Calculated properties

1. Cu2O(100) with 5.6 bridging OH per nm² (a model of copper's native oxide) versus methylated amorphous SiO2 (a model of SiOCH), with 2.8 Si-CH3 and 1.4 OH per nm², initial uptake of bis(ethylcyclopentadienyl)ruthenium after the inhibitor ethanol (100 Pa; a layer with a one-molecule gap in each cell wherever it stays), precursor at 10 Pa: transition-state theory on rev-vdW-DF2//r²SCAN+rVV10 (no better than guessing on published processes) (remark: this method missed its lab check on sticking probabilities; first steps on ideal surfaces, not a film's selectivity; one patch of a glass that a learned potential made; the slab may have a lower form; this approach missed its lab check on selectivity; uptake on SiOCH is rough; uptake on oxidised Cu is rough) log10 of the uptake rate on oxidised Cu over that on SiOCH (250 °C) 1.0, log10 of the uptake rate on oxidised Cu over that on SiOCH (350 °C) 0.3